ErSc3O6 (I212121) was studied in r²SCAN, where its cell volume per atom equals 12.5 Å³ per atom. Within r²SCAN, IrCd4 (Im-3m) is found to have a formation energy from the elements of -0.04 eV per atom. Within r2SCAN+rVV10, PdK2H4F8 (P-1) is found to have a cell volume per atom of 13.1 Å³ per atom. calcium zirconium tantalum nitride (CaZrTaN3) (P3m1) was studied in r²SCAN, where its theoretical electronic band gap equals 0.00 eV. Within HSE, strontium lead iodide (SrPbI4) (Pmc21) is found to have a theoretical smallest direct gap of 3.21 eV. gallium niobium bromide (Ga2Nb3Br9) (C2/m) was studied in r2SCAN+rVV10, where its magnetic moment per atom equals 0.00 Bohr magnetons per atom. ytterbium copper phosphide (YbCu2P2) (I4/mmm) was studied in r²SCAN, where its calculated density equals 7.93 g/cc, its formation energy with respect to competing phases equals 34 meV per atom, its cohesive energy (E_coh) equals 4.01 eV per atom and its density of states at the Fermi level equals 0.55 per eV per atom. Within GGA-PBEsol, ferruccite (NaBF4) is found to have an ε_s of 4.7. radium iridium silicide (RaIr2Si2) (I4/mmm) was studied in GGA-PBEsol, where its calculated density equals 10.67 g/cc and its density of states at the Fermi level equals 0.26 per eV per atom. SnPO3F (Pnma) was studied in HSE, where its theoretical electronic band gap equals 4.91 eV. Within Boltzmann equation in PET-MAD, on a structure that the potential relaxed and DFT didn't, Sr2BiVO6 (Cmc21) (temperature: 300) is found to have an isotropic average of the lattice thermal conductivity κ_l at 300 K from MLP-based BTE calculations of 1.91 W/m·K, a MLIP-BTE lattice thermal conductivity κ_L in the best-conducting direction at 300 K of 3.21 W/m·K, a smallest principal value of the MLIP-based BTE lattice thermal conductivity tensor at 300 K of 0.97 W/m·K, a lattice thermal conductivity anisotropy ratio κ_max/κ_min at 300 K (BTE, machine-learned potential) of 3.30, an orientation-averaged phonon thermal conductivity at 300 K excluding phonon-isotope scattering (BTE with MLIP force constants) of 1.91 W/m·K and a mean relative phonon linewidth at 300 K (BTE, machine-learning potential) of 3.1 %. CsPaO3 (Pm-3m) was studied in r²SCAN, where its ε_∞ equals 4.59, its lowest optical phonon frequency at Γ equals 111 cm⁻¹, its highest zone-centre phonon wavenumber with the longitudinal-optical (LO) correction equals 627 cm⁻¹ and its mean polar phonon frequency equals 263 cm⁻¹. LiAuZn2 intermetallic (Fm-3m) was studied in BEEF-vdW, where its calculated density equals 8.91 g/cc and its density of states at the Fermi level equals 0.27 per eV per atom. Within r2SCAN+rVV10, ThGeS (P4/nmm) is found to have a formation energy from the elements of -1.60 eV per atom. iron cobalt aluminum silicide (FeCoAlSi) (F-43m) was studied in r²SCAN, where its magnetic moment per atom equals 0.00 Bohr magnetons per atom. TiAs2O7 (C2) was studied in r2SCAN+D4, where its calculated density equals 4.10 g/cc and its formation energy with respect to competing phases equals -41 meV per atom.